bulk α-PbO2-type (Pbcn) TiO2 was studied in PBEsol on r2SCAN+rVV10 geometries (remark: not checked against measurements; these methods wrongly put other TiO2 phases below rutile), where its E − E<sub>bulk</sub>(rutile, P42/mnm) equals -23.0 meV per cation.